According to DFT-PBEsol, a perovskite superlattice with SrTiO3 and CaZrO3 layered parallel to the (001) plane (1 and 1 cation planes in turn, stress-free, space group Pc, pseudocubic axes a ≤ b) (remark: not checked against measurements; the cell is polar, so this may be a frozen ferroelectric's response; omits the quantum motion that keeps real SrTiO3 non-polar) has an ionic polarization from formal charges of 22.1 μC/cm².

According to DFT (LDA), perovskite-phase SrTiO3 with Ba occupying 1 of the Sr sites in 4 formula units ((110) layer, +2% equibiaxial strain, Pm space group, pc axes a ≤ b) (remark: not checked against measurements; for one orientation of the dopants; the cell is polar, so this may be a frozen ferroelectric's response; omits the quantum motion that keeps real SrTiO3 non-polar; includes local shifts around the defects) has an ionic polarization from formal charges of 20.9 μC/cm².

At the DFT (LDA) level, rutile TiO2 codoped with 2 Ga_Ti and 2 Ta_Ti per 8 f.u. (stress-free Imm2 phase, lowest-energy configuration sampled, parent rutile axes ordered a ≤ b) (remark: not checked against measurements; functionals disagree on whether it's polar; the cell is polar, so this may be a frozen ferroelectric's response; undoped rutile TiO2 comes out much too soft; includes local shifts around the defects) shows an ionic polarization from formal charges of 4.8 μC/cm².

At the DFT-PBEsol level, a rutile TiO2 supercell (8 formula units) containing 1 interstitial H plus 1 Ga substituting for Ti (minimum-energy configuration among those examined, no residual stress, sp. gr. P1, rutile parent-cell axes (a ≤ b)) (remark: not checked against measurements; the cell is polar, so this may be a frozen ferroelectric's response; undoped rutile TiO2 comes out much too soft; includes local shifts around the defects) shows an ionic polarization from formal charges of 12.4 μC/cm².

According to r2SCAN+rVV10, perovskite (SrTiO3)_8 containing 4 Sr-site Y and 4 Ti-site Al (one SQS supercell relaxed to zero stress, P1 symmetry, pseudocubic a ≤ b ≤ c) (remark: not checked against measurements; the cell is polar, so this may be a frozen ferroelectric's response; omits the quantum motion that keeps real SrTiO3 non-polar; includes local shifts around the defects) has an ionic polarization from formal charges of 2.9 μC/cm².

At the DFT-PBEsol level, TiO2 (anatase, 8 f.u.) with Y on 1 of the Ti sites and F on 1 of the O sites (most stable of the configurations tested, unstressed, P1 space group, axes in the ideal anatase setting with a ≤ b) (remark: not checked against measurements; functionals give different space groups; the cell is polar, so this may be a frozen ferroelectric's response; includes local shifts around the defects) shows an ionic polarization from formal charges of 5.2 μC/cm².

At the DFT (LDA) level, Te-doped rutile TiO2 (4 Te replacing Ti in 8 formula units) (stress-free P1 structure, single quasirandom configuration, undistorted rutile axes chosen so that a ≤ b) (remark: not checked against measurements; functionals give different forms of the rutile cell; the cell is polar, so this may be a frozen ferroelectric's response; undoped rutile TiO2 comes out much too soft; includes local shifts around the defects) shows an ionic polarization from formal charges of 22.5 μC/cm².

At the DFT-PBEsol level, Hf-doped rutile TiO2 (1 Hf replacing Ti in 8 formula units) ((110) film at +2% biaxial strain, space group Cm, the ideal rutile cell's axes a ≤ b) (remark: not checked against measurements; functionals disagree on whether it's polar; for one orientation of the dopants; the cell is polar, so this may be a frozen ferroelectric's response; undoped rutile TiO2 comes out much too soft; includes local shifts around the defects) shows an ionic polarization from formal charges of 10.5 μC/cm².

At the DFT (LDA) level, Ruddlesden-Popper Sr3Ti2O7 with 2 Hf for Ti in 2 formula units (lowest arrangement found, stress-free, space group Cc, the ideal Ruddlesden-Popper cell's axes a ≤ b) (remark: not checked against measurements; the cell is polar, so this may be a frozen ferroelectric's response; includes local shifts around the defects) shows an ionic polarization from formal charges of 6.0 μC/cm².

At the r2SCAN+rVV10 level, a (001) superlattice of anatase TiO2 and ZrO2 (3 and 1 cation planes in turn, stress-free, space group C2, the ideal anatase cell's axes a ≤ b) (remark: not checked against measurements; the cell is polar, so this may be a frozen ferroelectric's response; its symmetry isn't settled) shows an ionic polarization from formal charges of 3.8 μC/cm².

At the r2SCAN+rVV10 level, perovskite-phase SrTiO3 with Ca occupying 4 of the Sr sites in 8 formula units ((001) layer, ε_biaxial = +1%, one quasi-random configuration, SG Pm, pseudocubic setting with a ≤ b) (remark: not checked against measurements; the perovskite cell's tilts and polarity may come from its cation order; for one orientation of the dopants; the cell is polar, so this may be a frozen ferroelectric's response; omits the quantum motion that keeps real SrTiO3 non-polar; includes local shifts around the defects) shows an ionic polarization from formal charges of 29.2 μC/cm².

At the DFT (LDA) level, Gd-doped rutile TiO2 with 2 Gd replacing Ti and 1 O vacancy per 16 formula units (minimum-energy configuration among those examined, no residual stress, sp. gr. P1, rutile parent-cell axes (a ≤ b)) (remark: not checked against measurements; the rutile cell is partly reconstructed; the rutile cell can't hold a distortion that may lower it; the cell is polar, so this may be a frozen ferroelectric's response; undoped rutile TiO2 comes out much too soft; includes local shifts around the defects) shows an ionic polarization from formal charges of 10.6 μC/cm².

At the r2SCAN+rVV10 level, rutile TiO2 with 1 Ti replaced by Ga and 1 by V in a supercell of 8 formula units (minimum-energy configuration among those examined, no residual stress, sp. gr. P1, rutile parent-cell axes (a ≤ b)) (remark: not checked against measurements; the cell is polar, so this may be a frozen ferroelectric's response; undoped rutile TiO2 comes out much too soft; includes local shifts around the defects) shows an ionic polarization from formal charges of 13.6 μC/cm².

According to DFT (LDA), perovskite-phase BaTiO3 with Zr occupying 2 of the Ti sites in 8 formula units (Cm (No. 8), single SQS cell at zero stress, a ≤ b ≤ c in the pseudocubic setting) (remark: not checked against measurements; the cell is polar, so this may be a frozen ferroelectric's response; includes local shifts around the defects) has an ionic polarization from formal charges of 19.8 μC/cm².

At the r2SCAN+rVV10 level, anatase-type TiO2 containing 1 oxygen vacancy and 2 Ti-site Lu for every 16 formula units (most stable of the configurations tested, unstressed, P1 space group, axes in the ideal anatase setting with a ≤ b) (remark: not checked against measurements; functionals disagree on whether it's polar; the cell is polar, so this may be a frozen ferroelectric's response; includes local shifts around the defects) shows an ionic polarization from formal charges of 1.5 μC/cm².

According to DFT (LDA), rutile TiO2 codoped with 1 In_Ti and 1 P_Ti per 8 f.u. (stress-free Cm structure, most stable atomic arrangement found, ideal rutile cell setting (a ≤ b)) (remark: not checked against measurements; the cell is polar, so this may be a frozen ferroelectric's response; undoped rutile TiO2 comes out much too soft; includes local shifts around the defects) has an ionic polarization from formal charges of 19.1 μC/cm².